Calculated properties

r2SCAN+rVV10 gives BaCa₂PuCl₈ (P2/m) a formation energy from the elements of -2.7 eV/atom.
r2SCAN+rVV10 gives NaCaBeCl5 (C2/c) a mean atomic volume of 25 Å³ per atom.